First-principles data

With PBE0-D3(BJ)//ωB97X-D3(BJ), we obtain for the gas-phase ion-pair formation e⁻ + InCpMe → InCp⁺ + CH3⁻ + e⁻ (remark: not checked against measurements) a thermochemical threshold energy at 0 K of 8.04 eV.

With PBE0-D3(BJ)//ωB97X-D3(BJ), we obtain for the gas-phase ion-pair formation e⁻ + InMe2(SMe) → InMe(SMe)⁺ + CH3⁻ + e⁻ (remark: not checked against measurements) a thermochemical threshold energy at 0 K of 8.95 eV.

Calculations on the gas-phase dissociative electron attachment e⁻ + Ru(OH)3 → Ru(OH)2⁻ + OH with ωB97M-V//ωB97X-D3(BJ) (remark: not checked against measurements) yield a thermochemical threshold energy at 0 K of 1.47 eV.

With CCSD(T)//ωB97X-D3(BJ), we obtain for the gas-phase dissociative electron attachment e⁻ + MeCH=NH → HCNH⁻ + CH3 (parent molecule: ethanimine) (remark: not checked against measurements) a thermochemical threshold energy at 0 K of 3.40 eV.

Calculations on the gas-phase dissociative ionization e⁻ + SiFClI2 → SiFI2⁺ + Cl + 2 e⁻ with B2GP-PLYP-D3(BJ)//ωB97X-D3(BJ) (remark: not checked against measurements) yield a thermochemical threshold energy at 0 K of 11.96 eV.

With B2GP-PLYP-D3(BJ)//ωB97X-D3(BJ), we obtain for the gas-phase DEA pathway from Pt(OAc)2 to the fragment anion OAc⁻ and its neutral counterpart Pt(OAc) (remark: not checked against measurements) a thermochemical threshold energy at 0 K of 1.64 eV.

With CCSD(T)//ωB97X-D3(BJ), we obtain for the gas-phase DEA reaction WO2Br2 + e⁻ → WOBr2⁻ + O (remark: not checked against measurements; some of this molecule's thresholds have a large triples correction) a thermochemical threshold energy at 0 K of 4.97 eV.

Calculations on the gas-phase dissociative electron attachment e⁻ + NiH(acac) → NiH + acac⁻ (acac: acetylacetonato) with PBE0-D3(BJ)//ωB97X-D3(BJ) (remark: not checked against measurements) yield a thermochemical threshold energy at 0 K of 0.87 eV.

Calculations on the dipolar dissociation (DD) channel e⁻ + GeO(OH)2 → O⁻ + [Ge(OH)2]⁺ + e⁻ (gas phase) with CCSD(T)//ωB97X-D3(BJ) (remark: not checked against measurements) yield a thermochemical threshold energy at 0 K of 11.97 eV.

With PBE0-D3(BJ)//ωB97X-D3(BJ), we obtain for the gas-phase dissociative electron attachment e⁻ + TaCl2(OMe) → TaCl2⁻ + OCH3 (remark: not checked against measurements; a ground state's spin is unsure) a thermochemical threshold energy at 0 K of 3.48 eV.

Calculations on the gas-phase dissociative ionization e⁻ + CuCp(PF3) → Cu(PF3)⁺ + Cp + 2 e⁻ with PBE0-D3(BJ)//ωB97X-D3(BJ) (remark: not checked against measurements) yield a thermochemical threshold energy at 0 K of 10.25 eV.

Calculations on the gas-phase DEA reaction HfO(OH)2 + e⁻ → Hf(OH)2⁻ + O with CCSD(T)//ωB97X-D3(BJ) (remark: not checked against measurements) yield a thermochemical threshold energy at 0 K of 6.64 eV.

With B2GP-PLYP-D3(BJ)//ωB97X-D3(BJ), we obtain for the gas-phase dissociative electron attachment e⁻ + InMeBr → InBr + CH3⁻ (remark: not checked against measurements) a thermochemical threshold energy at 0 K of 0.56 eV.

With B2GP-PLYP-D3(BJ)//ωB97X-D3(BJ), we obtain for the gas-phase DEA reaction SnH2I + e⁻ → SnHI⁻ + H (remark: not checked against measurements) a thermochemical threshold energy at 0 K of -0.04 eV.

With PBE0-D3(BJ)//ωB97X-D3(BJ), we obtain for electron-impact ion-pair formation of Cd⁺ and I⁻ from gas-phase CdI (remark: not checked against measurements) a thermochemical threshold energy at 0 K of 6.94 eV.

With ωB97M-V//ωB97X-D3(BJ), we obtain for the gas-phase dissociative ionization e⁻ + SiCpF3 → SiF3 + Cp⁺ + 2 e⁻ (remark: not checked against measurements) a thermochemical threshold energy at 0 K of 11.86 eV.

Calculations on the HfF2⁺ + NH2 + 2e⁻ channel in electron ionization of gas-phase HfF2(NH2) with PBE0-D3(BJ)//ωB97X-D3(BJ) (remark: not checked against measurements) yield a thermochemical threshold energy at 0 K of 12.05 eV.

Calculations on the gas-phase dissociative ionization e⁻ + SnMe(OH) → SnMe + OH⁺ + 2 e⁻ with CCSD(T)//ωB97X-D3(BJ) (remark: not checked against measurements) yield a thermochemical threshold energy at 0 K of 16.90 eV.

Calculations on the gas-phase dissociative electron attachment e⁻ + SnMe2I → SnMe2 + I⁻ with B2GP-PLYP-D3(BJ)//ωB97X-D3(BJ) (remark: not checked against measurements) yield a thermochemical threshold energy at 0 K of -1.05 eV.

Calculations on the gas-phase dipolar dissociation e⁻ + Re(OH) → Re⁺ + OH⁻ + e⁻ with B2GP-PLYP-D3(BJ)//ωB97X-D3(BJ) (remark: not checked against measurements; includes a large, rough spin-orbit shift) yield a thermochemical threshold energy at 0 K of 9.66 eV.

Calculations on the gas-phase ion-pair formation e⁻ + Ni(CO)2(py) → Ni(CO)(py)⁻ + CO⁺ + e⁻ (py: pyridine) with ωB97M-V//ωB97X-D3(BJ) (remark: not checked against measurements; the double hybrid and the other functionals disagree) yield a thermochemical threshold energy at 0 K of 14.71 eV.

Calculations on the gas-phase ion-pair formation e⁻ + SiMe2(SiH3) → SiMe2⁺ + SiH3⁻ + e⁻ with r2SCAN-D4//ωB97X-D3(BJ) (remark: not checked against measurements) yield a thermochemical threshold energy at 0 K of 8.67 eV.

With ωB97M-V//ωB97X-D3(BJ), we obtain for the gas-phase ion-pair formation e⁻ + Ru(allyl)Br(CO) → Ru(allyl)(CO)⁺ + Br⁻ + e⁻ (remark: not checked against measurements) a thermochemical threshold energy at 0 K of 7.03 eV.

With B2GP-PLYP-D3(BJ)//ωB97X-D3(BJ), we obtain for the gas-phase dissociative electron attachment e⁻ + W(SiMe3)F5 → W(SiMe3)F4⁻ + F (remark: not checked against measurements) a thermochemical threshold energy at 0 K of 2.11 eV.